r2SCAN gives Cu5SnAs [P4/mmm] a bare plasma frequency ω_pl of 5.83 eV, an rms band velocity at the Fermi level of 8.55 ×10⁵ m/s, a resistivity–mean free path product (ρλ) of 12.9 ×10⁻¹⁶ Ω m², a lowest free-carrier plasma energy of 5.56 eV, a max. plasma freq. of 5.95 eV and a best-axis ρλ of 12.7 ×10⁻¹⁶ Ω m². r2SCAN predicts that Y2PdGe [#38] has a compression modulus of 86 GPa.